First-principles data

cadmium telluride, thin (110)-oriented layer, thickness of about 14 Å, with substitution of the outermost Te by S
functional: PBEsol
average nearest-neighbor distance ⟨dNN⟩: 2.649 Å
distance between the outermost atomic planes: 10.99 Å
nearest-neighbour separation between a substitutional atom and the host film: 2.502 Å

GaAlSb2 in Cm, (010) surface, 5.6 Å film
functional: PBE
average nearest-neighbor distance ⟨dNN⟩: 2.868 Å
vertical distance between the film's topmost and bottommost nuclei: 3.545 Å
minimum nearest-neighbour distance: 2.803 Å

zinc blende gallium nitride, (110) surface, film 9.7 angstroms in thickness
functional: PBE
average nearest-neighbor distance ⟨dNN⟩: 1.925 Å
vertical distance between the film's topmost and bottommost nuclei: 8.101 Å
minimum nearest-neighbour distance: 1.863 Å

ε-Ag3Sn in Pmmn, (100) surface, 4.9 Å film
functional: PBE
average nearest-neighbor distance ⟨dNN⟩: 2.985 Å
vertical distance between the film's topmost and bottommost nuclei: 2.580 Å
minimum nearest-neighbour distance: 2.981 Å

RhIr₃ in #139, (100) surface, film 3.8 angstroms in thickness
functional: PBEsol
average nearest-neighbor distance ⟨dNN⟩: 2.573 Å
vertical distance between the film's topmost and bottommost nuclei: 2.030 Å
minimum nearest-neighbour distance: 2.568 Å

titanium monosilicide in #65, (010) surface, film 6.3 angstroms in thickness
functional: PBE
average nearest-neighbor distance ⟨dNN⟩: 2.635 Å
vertical distance between the film's topmost and bottommost nuclei: 4.187 Å
minimum nearest-neighbour distance: 2.634 Å

WNbS₃Se in #12, two-dimensional (2D) nanosheet, 1 monolayer
functional: PBE+D3(BJ)
average nearest-neighbor distance ⟨dNN⟩: 2.444 Å
distance between the outermost atomic planes: 3.294 Å
cell parameter a: 3.270 Å
unit cell dimension b: 5.668 Å

AuAg₃S₂ in #155, (0001) surface, film 11.0 angstroms in thickness
functional: LDA
average nearest-neighbor distance ⟨dNN⟩: 2.297 Å
vertical distance between the film's topmost and bottommost nuclei: 10.20 Å
minimum nearest-neighbour distance: 2.226 Å

Mo₂WS₆ in #8, two-dimensional (2D) nanosheet, 4-layer slab
functional: PBE+D3(BJ)
average nearest-neighbor distance ⟨dNN⟩: 2.402 Å
distance between the outermost atomic planes: 21.20 Å
average spacing between neighboring layers: 6.020 Å

Al₄RuOs in #12, (110) surface, film 5.9 angstroms in thickness
functional: PBEsol
average nearest-neighbor distance ⟨dNN⟩: 2.514 Å
vertical distance between the film's topmost and bottommost nuclei: 4.829 Å
minimum nearest-neighbour distance: 2.483 Å

K4NaCl5 in Immm, (010) surface, 12.3 Å film
functional: PBEsol
average nearest-neighbor distance ⟨dNN⟩: 3.003 Å
vertical distance between the film's topmost and bottommost nuclei: 9.418 Å
minimum nearest-neighbour distance: 2.840 Å

dhcp aluminum, (0001) surface, film 11.8 angstroms in thickness
functional: r2SCAN
average nearest-neighbor distance ⟨dNN⟩: 2.808 Å
vertical distance between the film's topmost and bottommost nuclei: 9.399 Å
minimum nearest-neighbour distance: 2.808 Å

magnesium germanium nitride in #156, (112̄0) surface, film 16.0 angstroms in thickness
functional: PBEsol
average nearest-neighbor distance ⟨dNN⟩: 1.862 Å
vertical distance between the film's topmost and bottommost nuclei: 15.01 Å
minimum nearest-neighbour distance: 1.730 Å

Cd₃Sc, thin (0001)-oriented layer, thickness of about 7 Å, with substitution of the outermost Cd by Zn
functional: PBE
average nearest-neighbor distance ⟨dNN⟩: 2.913 Å
distance between the outermost atomic planes: 4.761 Å
nearest-neighbour separation between a substitutional atom and the host film: 2.913 Å

rock salt indium nitride in #225, (001) surface, film 4.7 angstroms in thickness
functional: PBE
average nearest-neighbor distance ⟨dNN⟩: 2.319 Å
vertical distance between the film's topmost and bottommost nuclei: 2.342 Å
minimum nearest-neighbour distance: 2.319 Å

α-iron, (111) surface, film 14.6 angstroms in thickness
functional: PBEsol
average nearest-neighbor distance ⟨dNN⟩: 2.370 Å
vertical distance between the film's topmost and bottommost nuclei: 13.46 Å
minimum nearest-neighbour distance: 2.316 Å

C54 titanium disilicide in #70, (010) surface, film 12.3 angstroms in thickness
functional: PBEsol
average nearest-neighbor distance ⟨dNN⟩: 2.509 Å
vertical distance between the film's topmost and bottommost nuclei: 11.29 Å
minimum nearest-neighbour distance: 2.482 Å

Ga4AlP5 in Imm2, (100) surface, 7.8 Å film
functional: r2SCAN
average nearest-neighbor distance ⟨dNN⟩: 2.331 Å
vertical distance between the film's topmost and bottommost nuclei: 6.194 Å
minimum nearest-neighbour distance: 2.318 Å

TaScC₂ in #166, (112̄0) surface, film 9.5 angstroms in thickness
functional: PBEsol
average nearest-neighbor distance ⟨dNN⟩: 2.131 Å
vertical distance between the film's topmost and bottommost nuclei: 7.888 Å
minimum nearest-neighbour distance: 2.038 Å

ordered Hf₀.₅Ti₀.₅O₂ in #4, (100) surface, film 4.9 angstroms in thickness
functional: PBE
average nearest-neighbor distance ⟨dNN⟩: 1.918 Å
vertical distance between the film's topmost and bottommost nuclei: 4.163 Å
minimum nearest-neighbour distance: 1.779 Å

ordered Ta₀.₅Nb₀.₅Ga₃ in #12, (010) surface, film 7.7 angstroms in thickness
functional: PBE
average nearest-neighbor distance ⟨dNN⟩: 2.648 Å
vertical distance between the film's topmost and bottommost nuclei: 6.088 Å
minimum nearest-neighbour distance: 2.618 Å

alpha-diplatinum silicide, (100) surface, film 3.9 angstroms in thickness
functional: PBEsol
average nearest-neighbor distance ⟨dNN⟩: 2.409 Å
vertical distance between the film's topmost and bottommost nuclei: 1.946 Å
minimum nearest-neighbour distance: 2.409 Å

SnNbS₄ in #10, two-dimensional (2D) nanosheet, 2-layer slab
functional: PBE+D3(BJ)
average nearest-neighbor distance ⟨dNN⟩: 2.472 Å
distance between the outermost atomic planes: 8.617 Å
average spacing between neighboring layers: 5.652 Å

NiPdSi₂ in #31, (010) surface, film 16.1 angstroms in thickness
functional: PBEsol
average nearest-neighbor distance ⟨dNN⟩: 2.331 Å
vertical distance between the film's topmost and bottommost nuclei: 14.95 Å
minimum nearest-neighbour distance: 2.254 Å